First-principles data

PET-OMat-S (machine-learned potential) run on trigonal Ta3Zr2CN4 (P3m1) finished: cell volume per atom = 11.6 Å³ per atom
PBEsol run on tetragonal ScSbS (P4/nmm), +1.5% strain applied along the [001] axis finished: cell volume per atom = 21.3 Å³ per atom
r²SCAN run on trigonal La2Au6Al (P-3m1), -0.8% strain applied along the [0001] axis finished: cell volume per atom = 21.7 Å³ per atom
HSE06 run on orthorhombic Ru3Ir2PdNi6 (Pmm2) finished: cell volume per atom = 12.2 Å³ per atom